First-principles data

scandium orthoniobate (ScNbO4) in Pnc2, #30
functional: TASK
remark: doubtful
hole conductivity effective mass (directional harmonic mean): 3.314 m_0

LiTlGeF6 in P312
functional: r2SCAN+SOC
hole conductivity effective mass (directional harmonic mean): 1.282 m_0

B2CSe in I-42d, #122
functional: DFT-LDA
hole conductivity effective mass (directional harmonic mean): 0.350 m_0

NaAsTe2 in R-3m, #166
functional: mBEEF
hole conductivity effective mass (directional harmonic mean): 0.401 m_0

Mg6S2Te3Se in Cm
functional: EV93
hole conductivity effective mass (directional harmonic mean): 0.553 m_0

ZnInAlSeTe3 in P1
functional: DFT (PBEsol)
hole conductivity effective mass (directional harmonic mean): 0.258 m_0
Voigt–Reuss–Hill shear modulus: 18.54 GPa
modulus of elasticity (Hill average): 46.86 GPa
Poisson's ratio ν_H in the Hill approximation: 0.264
longitudinal wave velocity of the polycrystalline aggregate: 3.288 km s⁻¹

Ag2Al2TeS3 in C2, #5
functional: DFT-LDA
hole conductivity effective mass (directional harmonic mean): 0.410 m_0

Th4N4Cl3F in Cm, #8
functional: r2SCAN meta-GGA
hole conductivity effective mass (directional harmonic mean): 1.074 m_0
highest phonon frequency at q = 0 for the cell used in the calculation: 614.6 cm-1

Pb3SnSTe3 in R3m
functional: MS2
hole conductivity effective mass (directional harmonic mean): 0.118 m_0

SrCaO4 in C2, #5
functional: r2SCAN+D3(BJ)-ATM
hole conductivity effective mass (directional harmonic mean): 1.600 m_0

Sr2Ca4TeSe5 in C2/m, #12
functional: DFT (PBEsol)
remark: doubtful: it relaxed to a cell whose proportions differ from the given one's by over 8%
hole conductivity effective mass (directional harmonic mean): 0.408 m_0
Voigt–Reuss–Hill shear modulus: 30.72 GPa
modulus of elasticity (Hill average): 75.79 GPa
highest phonon frequency at q = 0 for the cell used in the calculation: 246.4 cm-1
mixing energy relative to SrCa2Te3 and SrCa2Se3 in the P-3m1 structure: 10.27 meV per atom
Poisson's ratio ν_H in the Hill approximation: 0.233

In4Si3GeO14 in P1, #1
functional: r2SCAN+D3(BJ)
remark: doubtful
hole conductivity effective mass (directional harmonic mean): 2.156 m_0